DFT results

## low-density a-InGaZnO4 (ρ = 5.53 g/cm³), Ga atom (bonded to 4 O; 4.00 Å from the defect) at interstitial H (charge -1; as H on metal; nearest metals Zn at 1.6 Å, In at 2.0 Å, Zn at 3.2 Å, Zn at 3.3 Å and In at 3.7 Å)
DFT (r2SCAN) results
remark: such values missed their lab check; a learned potential made the glass; usually not the lowest form at this charge
⁷¹Ga quadrupolar coupling constant C_Q: -16.5 MHz
asymmetry parameter η of the electric field gradient tensor: 0.85